{"compound": "dinickel boride (Ni2B)", "space_group": "I4/mcm", "system": "(100) plane strained biaxially by -2%", "method": "PBE", "remark": "doubtful", "⟨σ_∥⟩ (tension positive) [GPa]": -7.670}
{"compound": "ZrMo3Si4", "space_group": "Pmm2", "method": "PBEsol", "E_f [eV per atom]": -0.34}
{"compound": "ScInN2", "space_group": "R-3m", "system": "P = 6 GPa", "method": "PBE", "lowest Γ-point phonon frequency excluding acoustic modes (imaginary reported as negative) [cm-1]": 137.2, "mean high-frequency relative permittivity": 9.014, "directionally averaged long-wavelength refractive index": 3.002, "Δn (n_e − n_o)": -0.078}
{"compound": "CoPdSi2", "space_group": "Pmm2", "system": "on the lattice of CoNiSi2", "method": "PBEsol", "magnetic moment [μ_B/atom]": 0.06}